Compound, experiment, Method, Remark, Schottky barrier Φn [eV], Schottky barrier Φp [eV]
NiSi2/GaP(110) Schottky contact, -, r2SCAN with HSE06 band edges, this method failed a lab check: a barrier's change between two contacts on one III–V crystal; this method failed a lab check: a barrier's change between two nitrides or other such compounds on Si or Ge, 1.23, 1.00
Sb2Te3 monolayer in contact with NbSe2, -, r2SCAN+rVV10 with HSE06 band edges, "this method failed a lab check: a barrier's change between two contacts, against spectra", 0.542, 0.192
"Fm-3m Pt(111) on P42/mnm TiO2(101), fit 2", "Pt on TiO2 (rutile): Schottky barrier for electrons = 0.5 eV (n-type, in air)", r2SCAN+rVV10 with HSE06 band edges, this method failed a lab check: a barrier's change between two metals on one substrate, 1.07, 2.30
Fm-3m Pt(100) on Pmc21 AlGaN2(010) [wurtzite (10-10)], -, r2SCAN+rVV10 with HSE06 band edges, this method failed a lab check: a barrier's change between two metals on one substrate, 2.65, 1.74